Calculated properties

Compound; System; Theory; Remark; Highest occupied level relative to that of the polar Pca2_1 phase, aligned at the anions [eV]; Conduction band minimum relative to that of the polar Pca21 phase (aligned at the anions) [eV]
Hf0.5Zr0.5O2 in the monoclinic P21/c phase, La substituting on 3.12% of cation sites and F on 1.56% of anion sites; cell and ions relaxed to zero stress, single Zr16Hf15LaO63F SQS cell; HSE06 on r²SCAN+rVV10 geometries; not checked against measurements; 0.02; -0.25
Sc+V co-substituted HfO2 with the tetragonal P42/nmc structure (cation-site fractions: 3.12% Sc, 3.12% V); cell and ions relaxed to zero stress, single Hf30ScVO64 SQS cell; HSE06 on r²SCAN+rVV10 geometries; not checked against measurements; -0.16; 0.77
P42/nmc tetragonal ZrO2, Tb on 12.5% of cation sites, compensating O vacancies on 3.12% of O sites; cell and ions relaxed to zero stress, single Zr28Tb4O62 SQS cell; HSE06 on r²SCAN+rVV10 geometries; "not checked against measurements; a more distorted form of the stress-free polar phase is lower; 4f levels left out"; -0.04; 0.53
P42/nmc-phase Hf0.5Zr0.5O2 whose cation sites are 3.12% Y and whose anion sites are 1.56% F; cell and ions relaxed to zero stress, single Zr16Hf15YO63F SQS cell; HSE06 on r²SCAN+rVV10 geometries; not checked against measurements; -0.15; 0.06
Ca+Ta co-substituted Hf0.5Zr0.5O2 with the tetragonal P42/nmc structure (cation-site fractions: 6.25% Ca, 12.5% Ta); cell and ions relaxed to zero stress, single Hf13Zr13Ta4Ca2O64 SQS cell; HSE06 on r²SCAN+rVV10 geometries; "not checked against measurements; the tetragonal cell is distorted, and is tetragonal only on average"; -0.18; 0.26
O-deficient, Tm-doped monoclinic ZrO2 (P21/c), 6.25% of cation sites holding Tm and 1.56% of O sites empty for charge neutrality; cell and ions relaxed to zero stress, single Zr30Tm2O63 SQS cell; HSE06 on r²SCAN+rVV10 geometries; "not checked against measurements; 4f levels left out"; -0.01; 0.16
monoclinic (P21/c) HfO2 supercell with 6.25 Y atoms per 100 cation sites and 1.56 compensating vacancies per 100 O sites, with the dopants filling consecutive cation planes stacked along [001] of the polar phase; relaxed lattice, Hf30Y2O63 simulation cell; HSE06 on r²SCAN+rVV10 geometries; not checked against measurements; 0.02; 0.38
La:Hf0.5Zr0.5O2, monoclinic P21/c, with La on 6.25% of cation sites, compensating V_O on 1.56% and uncompensated V_O on 3.12% of O sites; cell and ions relaxed to zero stress, single Hf15Zr15La2O61 SQS cell; HSE06 on r²SCAN+rVV10 geometries; not checked against measurements; 0.06; 0.16